First-principles data

1. L10 TiGa in P4/mmm: DFT (r2SCAN) phonon-limited resistivity along the most conductive direction at 300 K 12.23 μΩ-cm, ratio of the largest to the smallest principal resistivity 2.19, phonon contribution to the resistivity at 77 K (Ziman formula, r2SCAN meta-GGA) 1.85 μΩ-cm, r2SCAN phonon-limited TCR at 300 K 0.38 % per K, Drude momentum relaxation time at T = 300 K calculated with r²SCAN 12.8 fs, unscreened plasma frequency ωp from the r²SCAN functional 5.06 eV
2. Cd2Hg2YCs in #164: DFT-PBEsol phonon-limited resistivity along the most conductive direction at 300 K 49.57 μΩ-cm, ratio of the largest to the smallest principal resistivity 6.00, electron-phonon resistivity at 77 K in the Ziman approximation 15.40 μΩ-cm, relative temperature coefficient of the electron-phonon resistivity, d(ln ρ)/dT, at 300 K 0.34 % per K, electron mean free time in the Drude model at 300 K 7.1 fs, DFT-PBEsol intraband plasma frequency 3.16 eV